Simulation summary

the reaction MoHCp(CO)3* → MoH(cyclo[CCHCHCHCH])(CO)3* + H* on Mo(110) precovered with 11.4 O per nm² (surface cell area 1.75 nm²) was studied in RPBE//rev-vdW-DF2 (remark: the layer has a lower arrangement that the search missed; the barrier may be far too high, as the path may not begin at the reactant's lowest pose), where its TS energy vs. gas-phase reactant equals 2.18 eV. the reaction CH3CH2I* → CH2CH2I* + H* on Rh(111) precovered with 2.5 Me-amd per nm² (1.57 nm² cell, Me-amd: N,N'-dimethylacetamidinate) was studied in RPBE//rev-vdW-DF2 (remark: a reactant or product has no intact minimum), where its TS energy vs. gas-phase reactant equals 1.51 eV. Within RPBE//rev-vdW-DF2, the loss of one H atom from adsorbed (CH3)2NNH2 to the Ir(111) surface, leaving CH3N(CH2)NH2* and H*, at a chlorine precoverage of 7.8 atoms per nm² (surface cell area 1.03 nm²) (remark: the search may have missed a lower arrangement of the layer; any barrier to entering the layer is left out) is found to have a TS energy vs. gas-phase reactant of 1.57 eV. Within r2SCAN+rVV10//rev-vdW-DF2, the reaction H2O* → OH* + H* on Ru(0001) precovered with 1.3 dmpd per nm² (1.59 nm² cell, dmpd: 2,4-dimethylpentadienyl) (remark: the same calculation in rev-vdW-DF2 missed its lab check on clean surfaces' barriers; any barrier to entering the layer is left out) is found to have a TS energy vs. gas-phase reactant of 0.02 eV. the decomposition of Ni(CH2CHCH2)2* to Ni(CH2CHCH2)* + CH2CHCH2* on CH3-covered Ni/Si-terminated NiSi(111) at 5.2 CH3/nm² (surface cell area 1.16 nm²) was studied in RPBE//rev-vdW-DF2 (remark: the saddle has no imaginary mode on a rigid slab; the surface itself rearranges; the layer rearranges into a higher form than its reference, and a lower one may exist; getting through the layer probably has a higher barrier; the saddle is mainly another motion than the bond's breaking), where its TS energy vs. gas-phase reactant equals 2.43 eV.